Simulation summary

Ti2Ta2In in R-3m, (01-15) surface
functional: r²SCAN
work function φ: 4.3 eV

monoclinic Cs2SiB4O9 in C2, no. 5, gap: G0W0
functional: the Bethe-Salpeter equation (on r²SCAN's bands, from G0W0's gap)
computed energy of the lowest optically active exciton (with Eg from G0W0): 7.72 eV

monoclinic La5RuTe4 in C2/m, no. 12, (31-2) facet
functional: r²SCAN
work function φ: 3.0 eV

LiSr2Fe2N3 in C2/c, (010) surface
functional: r²SCAN
surface energy γ: 1.1 J/m2

monoclinic Lu5Te7 in C2/m, no. 12
functional: r²SCAN
particle elongation (Gibbs–Wulff construction): 1
flatness of the Wulff construction: 1.218
Wulff area ratio A_{hkl}/A_total for the dominant form: 56 %
Wulff-averaged surface energy: 0.41 J/m2
formation energy at a particle size of 5 nm: -1.349 eV atom⁻¹
Wulff crystal sphericity: 0.84

hexagonal LiPd in P-6m2, no. 187, (11-23) facet
functional: r²SCAN
surface energy γ: 1.3 J/m2

rhombohedral Y3Pd4 in R-3, no. 148
functional: r²SCAN
bulk modulus B0: 99 GPa

monoclinic NbW4 in C2/m, no. 12, (201) facet
functional: r²SCAN
work function φ: 4.0 eV

CsDy(C2O4)(SO4)·H2O in P21/c
functional: r²SCAN
hole polaron level above the VBM: 3.24 eV
stabilisation energy of the self-trapped hole relative to the delocalised hole: 1.10 eV

Ca2Ge7O16 in P-4b2, (001) surface
functional: r²SCAN
surface energy γ: 1.3 J/m2

monoclinic InMoO3 in P21/m, no. 11
functional: r²SCAN+U+rVV10
modulus of elasticity in shear: 34 GPa
Young modulus: 90 GPa

PdZrF6 in R-3
functional: HSE06
computed minimum direct band gap: 4.40 eV